Simulation summary

r²SCAN+U predicts that BiMn2O2(AsO4) [No. 62] has a quadrupole coupling size (As) of 9.95 MHz and a highest NQR line (As) of 5.32 MHz.

r²SCAN+rVV10 predicts that C5H8N4OS [No. 14] has a quadrupole coupling size (S) of 29.2 MHz and a highest NQR line (S) of 16.2 MHz.

r²SCAN predicts that YbCrMnP2 [I-4m2] has a quadrupole coupling size (Mn) of 26.4 MHz, a highest NQR line (Mn) of 7.91 MHz, a field gradient Vzz (P) of 3.02 ×10²¹ V/m² and a field gradient's asymmetry (P) of 0.13.

r²SCAN gives Ca5Zn2Al [No. 140] a quadrupole coupling size (Al) of 2.87 MHz and a highest NQR line (Al) of 0.862 MHz.